First-principles data

* CuAlSnS4 in I-4: r²SCAN lowest zone-center optical phonon frequency (negative if imaginary) 91.68 cm-1
* LaCuTe in P-6m2, on the lattice of LaPdTe: PET-OMat-S (machine-learned potential) lowest zone-center optical phonon frequency (negative if imaginary) -55.36 cm-1